Simulation summary

MgCd2NiO4 (P3m1)
functional: LDA
V/N: 13.1 Å^3/atom

Fe3CoB4 (Pm), -1.5% axial strain in the [010] direction
functional: PET-OMat-S (machine-learned potential)
V/N: 7.9 Å^3/atom

BaSrZr2O6 (Fm-3m)
functional: PBEsol
V/N: 14.4 Å^3/atom

Zr8Mo4CN3 (P-3m1), at 16 GPa
functional: PBEsol
V/N: 14.4 Å^3/atom